ordered ZnS₀.₂₅Se₀.₇₅ (R3m, No. 160), (11-20) face, 9.8 Å film / SevenNet-l3i5+D3(BJ) (machine-learned potential) / surface formation energy: 0.62 J m⁻²
InAlAsBi (Pm, No. 6), neutral antisite Bi on the In sublattice (site 1 of 2), 32-atom cell, from the pure elements / r2SCAN / formation enthalpy: 1.06 eV
PbCdSTe (R3m, No. 160), (11-20) face, 8.5 Å film / PBE / electron affinity χ: 3.47 eV
Cd2HgS2Se (P3m1) / PBE / lattice parameter a: 4.277 Å / cell length c: 20.93 Å
SnGeSi₂O₈ (Cmmm, No. 65), neutral vacant Si site, 24-atom cell, from the pure elements / BLYP+D3 (remark: doubtful: it includes the strain energy of another functional's geometry) / formation enthalpy: 12.74 eV
TiCuAl₄ (I4/mmm, No. 139), Al-site Ge, 1 in 16 / PBE (remark: doubtful) / density of states within about 0.4 eV of the Fermi energy: 0.661 states/eV per atom
Zr₃N₂ (R-3c, No. 167), N-site C, 1 in 12 / PBEsol / density of states within about 0.4 eV of the Fermi energy: 0.480 states/eV per atom
B2 ZrRu (Pm-3m, No. 221), neutral antisite Zr on the Ru sublattice, 32-atom cell / PBE / mean radial displacement of the defect's first coordination shell (positive outward): 0.056 Å / maximum host-atom displacement: 0.056 Å
Cu₂AlInF₈ (Immm, No. 71) / PBE / density ρ: 4.131 g/cm³ / mean nearest-neighbour distance: 1.950 Å / lattice parameter a: 6.317 Å / cell length b: 6.796 Å / cell length c: 7.881 Å / mean interatomic distance between indium and its 6 nearest neighbouring atoms: 2.154 Å
ordered In₀.₅Ga₀.₅ (Pm-3m, No. 221) / PBEsol (remark: doubtful) / density of states within about 0.4 eV of the Fermi energy: 0.478 states/eV per atom
PdPb4 (Ccce), (110) surface, 5.9 Å film / PBEsol / mean nearest-neighbour distance: 2.905 Å / slab thickness between the outermost nuclei: 3.887 Å / shortest interatomic distance: 2.847 Å
Na₂TaNbO₆ (R-3, No. 148), (11-20) face, 8.2 Å film / PBE / electron affinity χ: 3.98 eV
Sn₂SiGeC₄ (P-4m2, No. 115) / PBEsol / calculated width of the largest electronic gap close to E_F: 1.147 eV / calculated highest occupied to lowest unoccupied eigenvalue gap: 1.147 eV
GeSb₂Se₂Te₂ (R3m, No. 160) / rev-vdW-DF2 / E_form: -0.16 eV/atom
ordered In₀.₅Al₁.₅O₃ (R3, No. 146) / PBE / bulk elastic modulus: 204 GPa
Co (Fd-3m, No. 227), (001) face, 5.9 Å film / PBE / calculated bandgap: 0.00 eV; vs observed: bulk Co (P63/mmc): band gap = 0 eV (a metal, no gap)
Th3Rh3Al2Ga (Amm2) / PET-MAD-S 1.6 (machine-learned potential) / S-wave velocity of the polycrystalline material: 1.967 km/s / Debye temperature derived from elastic moduli: 240.2 K
ordered Hf₀.₂₅Zr₀.₇₅N (Pm-3m, No. 221), neutral vacant Zr site, 32-atom cell / PBEsol / mean radial displacement of the defect's first coordination shell (positive outward): 0.049 Å / maximum host-atom displacement: 0.056 Å
RuIr (Pmmn, No. 59) / rev-vdW-DF2 / density of states within about 0.2 eV of the Fermi energy: 0.903 states/eV per atom / ⟨v_F⟩: 5.164 10⁵ m/s
NbWGe₂Si₂ (Cm, No. 8), (010) face, 4.9 Å film / PET-OMAD-S (machine-learned potential) / surface formation energy: 2.19 J m⁻²
Ga₂Al₃P₂As₃ (Imm2, No. 44), (100) face, 5.9 Å film / PBEsol / mean nearest-neighbour distance: 2.398 Å / slab thickness between the outermost nuclei: 4.507 Å / shortest interatomic distance: 2.343 Å
rock-salt BaS (Fm-3m), (110) surface, 17.8 Å film / PBE / electron affinity χ: 1.89 eV; vs observed: BaS (cubic, Fm-3m): electron affinity = 0.84 eV (800 K)
SnO₂ (P6₃mc, No. 186), nanosheet, 3 layers / LDA / direction-averaged hole mass m_h (harmonic mean): 3.906 m0
ordered Hg₀.₈Zn₀.₂Se (R3m, No. 160) / PBE / lattice parameter a: 4.350 Å / cell length c: 53.51 Å / density ρ: 7.172 g/cm³ / mean nearest-neighbour distance: 2.640 Å / shortest interatomic distance: 2.480 Å
TiMoN₂ (P-3m1, No. 164), (10-10) face, 9.8 Å film / revPBE / density of states within about 0.2 eV of the Fermi energy: 0.469 states/eV per atom
rock-salt ZrN (Fm-3m), (110) surface, 8.0 Å film / WC (remark: doubtful: it includes the strain energy of another functional's geometry) / surface formation energy: 2.93 J m⁻²
TaCo₂Cu (P3m1, No. 156), (11-20) face, 5.3 Å film / r2SCAN / calculated bandgap: 0.00 eV
BAs (P-6m2, No. 187), nanosheet, 1 layer / rev-vdW-DF2 / cleavage energy E_cl: 0.31 J m⁻²
Ga₂Al₂Se₅S (Cm, No. 8) / PET-OMAD-S (machine-learned potential) / atomic volume: 21.5 Å³/atom
Hf₃S₄Se₂ (P-3m1, No. 164), neutral Cu interstitial, 36-atom cell, from the pure elements / AM05 (remark: doubtful: it includes the strain energy of another functional's geometry) / formation enthalpy: 0.46 eV
In₂Ga₂P₂SbAs (Pm, No. 6) / PBEsol / atomic volume: 25.3 Å³/atom
NaCaHSiO₄ (P2₁, No. 4) / r2SCAN (remark: doubtful: it includes the strain energy of another functional's geometry) / E_form: -2.66 eV/atom